Simulation summary

r2SCAN meta-GGA run on 4H-SiC (P6_3mc), Ni substitutional on C, 2a site, CN = 4 (Si), d_avg = 1.89 Å (remark: this charge state isn't settled) finished: distance from the Ni atom to its nearest neighbour, Si (charge -1) = 2.04 Å, displacement of the Ni atom from the lattice site (charge -1) = 0.24 Å